crystal; symmetry; theory; result
hexagonal Ba3Sr3In2Ga; P-62m, hexagonal; DFT-r2SCAN; "electrons per atom (filled shells, Ba 5p) 6.0; band centre from the Fermi level (filled shells, Ba 5p) -14.18 eV; electrons per atom (filled shells, In 5s) 1.7; band centre from the Fermi level (filled shells, In 5s) -4.97 eV; electrons per atom (filled shells, In 5p) 3.3; band centre from the Fermi level (filled shells, In 5p) -0.89 eV"
natalyite (NaVSi2O6); -; r2SCAN+U; "electrons per atom (filled shells, V 3d) 3.1; band centre from the valence band top (filled shells, V 3d) -2.14 eV; electrons per atom (filled shells, Si 3p) 0.9; band centre from the valence band top (filled shells, Si 3p) -6.26 eV; electrons per atom (filled shells, O 2p) 5.2; band centre from the valence band top (filled shells, O 2p) -4.45 eV"